{"formula": "non-crystalline In-Zn oxide of metal composition In:Zn = 1:5", "case": "Zn atom (bonded to 4 O; 2.74 Å from the defect) at interstitial H (charge +1; as a hydroxyl; nearest metals Zn at 2.2 Å, Zn at 2.4 Å, Zn at 2.4 Å, Zn at 2.7 Å and In at 2.7 Å)", "xc": "HSE06 on r2SCAN geometries", "remark": "such values missed their lab check; a learned potential made the glass; includes a lasting rearrangement of the glass", "⁶⁷Zn C_Q [MHz]": 10.7}
{"formula": "Zn2SiO4 in the amorphous state", "case": "reaction Zn-O + HCl → Zn-Cl + H-O of one molecule with one Zn-O bond, for one 3.36 Å bond chosen for a low-energy transition state, attacked Zn bonded to 3 O, leaving O bonded to 1 Si and 2 Zn at 64°, 113° and 139° to that bond", "xc": "rev-vdW-DF2 on r2SCAN+rVV10 geometries", "remark": "the same calculation in r2SCAN+rVV10 missed its lab check on reaction energies; a learned potential made the glass; other bonds change too; the search is unsure in glasses with a metal; the molecule falls apart with no barrier; the attacked bond doesn't fully break; counted from a lower form of the glass", "overall reaction energy from the free gas molecule and guest-free glass to the product (negative if downhill) [eV]": -1.70}
{"formula": "HfZrO4", "sg": "Pc", "case": "F on O's site next to interstitial H, on the O site with 1 Hf + 2 Zr neighbours at a mean 2.11 Å, net spin 1 μB at charge -1 and 0 μB at charge -2", "xc": "HISS", "remark": "one charge is never the lowest (negative U); such values missed their lab check", "vertical optical transition energy for electron ionization at q = -2 [eV]": 2.18}
{"formula": "CCHCO(ads) → CCHC(ads) + O(ads) on the Ir(100) surface", "xc": "RPBE//rev-vdW-DF2", "activation energy from the adsorbed reactant [eV]": 1.54}
{"formula": "Al(iPr-amd)(C2H5)2 adsorbed on Al-terminated NiAl(100)", "case": "iPr-amd: N,N'-diisopropylacetamidinate", "xc": "rev-vdW-DF2", "remark": "a bond is so stretched that an adsorbate may be little more than its pieces", "shortest Al-Al bond length at the adsorbate/surface interface [Å]": 2.54, "d_min(C–Al), adsorbate C to surface Al [Å]": 2.08, "d_min(N–Al), adsorbate N to surface Al [Å]": 2.02, "longest C-C bond length in the adsorbate [Å]": 1.54, "Al–C bond distance in the adsorbate [Å]": 2.01, "largest C-N bond length inside the adsorbate [Å]": 1.55}
{"formula": "cobalt adatom on vanadium (110)", "xc": "transition-state theory on RPBE with PBEsol's prefactor", "remark": "the same calculation in r2SCAN+rVV10 missed its lab check on barriers; functionals disagree on its spin; the slab's magnetism may be an artefact", "per-path rate constant for hopping in the lowest-barrier direction at 25 °C [s⁻¹]": 4.6e+06, "per-path rate constant for hopping in the lowest-barrier direction at 100 °C [s⁻¹]": 6.4e+07, "per-path rate constant for hopping in the lowest-barrier direction at 250 °C [s⁻¹]": 1.3e+09, "per-path rate constant for hopping in the lowest-barrier direction at 400 °C [s⁻¹]": 6.8e+09}
{"formula": "amorphous In-Ga oxide (In:Ga = 1:2)", "case": "O atom (bonded to 1 In and 2 Ga; 2.55 Å from the defect) at an O vacancy holding one H (charge -1; as H on metal; the missing O was bonded to 3 Ga; nearest metals Ga at 1.6 Å, Ga at 2.1 Å, Ga at 2.9 Å, In at 3.1 Å and In at 3.4 Å)", "xc": "r2SCAN", "remark": "such values missed their lab check; a learned potential made the glass; metals trap two of the electrons, and in HSE06 such forms are almost never as stable as charge +1; includes a lasting rearrangement of the glass", "¹⁷O NMR quadrupolar coupling parameter C_Q [MHz]": 5.57, "EFG asymmetry parameter η": 0.74}
{"formula": "the aqueous cleavage of the Ti-O bond of Ti(OH)3-OTi(OH)3 (a cluster model of TiO2) by HF", "case": "6 further explicit waters, etchant at 1 mol/L, a path on which the metal first binds the new group", "xc": "PBE0-D3(BJ)/SMD//B3LYP-D4", "remark": "this method missed its lab check; includes the metal's uptake of water; the metal may hold too few waters; forms with a further bridge, which can be much lower, were left out", "ΔG of the reactant complex vs. separated reactants (25 °C) [kJ/mol]": 0.1, "activation free energy from the separated reactants to the first transition state (Ti–F bond formation) at 25 °C [kJ/mol]": 26.0, "ΔG(INT) relative to isolated reactants (bond unbroken, new metal-bound group other than H₂O, T = 25 °C) [kJ/mol]": -32.8, "ΔG‡(TS2) with respect to the separated reactants for Ti–O bond scission at 25 °C [kJ/mol]": 12.9, "relative Gibbs energy of the post-reaction complex (25 °C, separated reactants as zero) [kJ/mol]": -3.6}
{"formula": "second intermediate in the aqueous cleavage of the Si-N bond of Si(NH2)2F-N(SiH3)2 (a cluster model of silicon nitride) by HO2⁻ (keeping its O-O bond)", "case": "3 further explicit waters, etchant at 1 mol/L, associative path; at this point: adduct", "xc": "ωB97M-V/SMD//B3LYP-D4", "Wiberg index of the scissile Si–N bond to the leaving group": 0.69, "central Si atomic charge (IAO) [e]": 1.80, "IAO partial charge of the leaving nitrogen atom [e]": -1.34, "Wiberg bond index of the newly formed Si–O bond": 0.69}
{"formula": "added Ag atom in a-Ta2O5", "case": "charge q = +2, EF − E_VBM = Eg/2, mean of the per-cell minimum-energy sites", "xc": "PBEsol on r2SCAN geometries", "remark": "not checked against measurements; a learned potential made the glass", "incorporation energy with respect to bulk Ag [eV]": 1.74, "dissolution energy with respect to a free Ag atom [eV]": -1.34}
{"formula": "isolated Pb adatom on the clean, Ti-terminated TiN(111) surface", "xc": "rev-vdW-DF2", "remark": "the program warned about an electronic state", "shortest adatom–Ti bond length at the saddle point of the hop with the lowest activation energy [Å]": 2.88, "vertical distance above the clean surface's outermost atom at the saddle of the minimum-barrier hop [Å]": 2.42, "Bader charge at the saddle point of the lowest-barrier hop [e]": -0.41, "absolute Hirshfeld spin moment of the adatom at the saddle point of the easiest hop [μB]": 0.10}
{"formula": "Cu(hfac)(cod) adsorbed on Al-terminated θ-CuAl2(001) precovered with 3.8 CH3 per nm²", "case": "1.83 nm² cell, cod: 1,5-cyclooctadiene, hfac: hexafluoroacetylacetonate", "xc": "RPBE//rev-vdW-DF2", "remark": "the same calculation in rev-vdW-DF2 missed its lab check on clean surfaces; the surface itself rearranges; a bond is so stretched that an adsorbate may be little more than its pieces; an adsorbed state may be short-lived; it may split as it lands; the search may have missed a lower arrangement of the layer", "adsorption energy E_ads (negative = bound) [eV]": -0.28}
{"formula": "a single Fe adatom on Ru(10-10)", "xc": "PBEsol", "remark": "the same calculation in r2SCAN+rVV10 missed its lab check on barriers", "ΔE_hop, second easiest direction [eV]": 1.087}
{"formula": "GaN(0001) with an overlayer of Al2O3", "case": "Al atom (bonded to 4 O at 1.76 to 1.84 Å; 3.2 Å from the defect's centre; 4.8 Å into the amorphous Al2O3 from the interface at the Ga face (0001) of GaN) at interstitial H (charge +1; 2.6 Å into the amorphous Al2O3 from the interface at the Ga face (0001) of GaN) in a stack", "xc": "PBEsol ΔSCF on HSE06 geometries", "remark": "atoms' shifts narrowly missed their lab check; one small model of the interface; the glass has partly ordered; the frozen core made Al's shifts 12% off in test molecules", "core-level shift (CLS) of Al 2p from its mean binding energy inside the pristine (defect-free) amorphous Al2O3 [eV]": 0.66, "initial-state component of the Al 2p binding-energy shift, referenced to the average peak position inside the pristine a-Al2O3 [eV]": 0.63, "Al 2p binding energy shift arising from final-state effects, relative to the average line inside the amorphous Al2O3 in the absence of the defect [eV]": 0.03}
{"formula": "Cu2Al3", "sg": "P-3m1", "case": "free-standing 0.47 nm diameter [2-1-10] nanowire, 5 atoms per repeat, as Al3Cu2", "xc": "RPBE on rescaled r2SCAN geometries", "remark": "run without spin, though it may be magnetic", "electronic density of states at the Fermi energy, N(EF) [states/(eV atom)]": 1.11}
{"formula": "CH4 on the Al-terminated (110) surface of Al3Ta precovered with 17.9 Ta/nm²", "case": "A = 1.4 nm²", "xc": "r2SCAN+rVV10//rev-vdW-DF2", "remark": "the same calculation in rev-vdW-DF2 missed its lab check on clean surfaces", "adsorption energy E_ads (negative = bound) [eV]": -0.42}